DFT results

| crystal | symmetry | method | shear elastic modulus [GPa] | Young's modulus (Y) [GPa] |
|---|---|---|---|---|
| Sc2CuSi2 | C2/m | r²SCAN | 75 | 184 |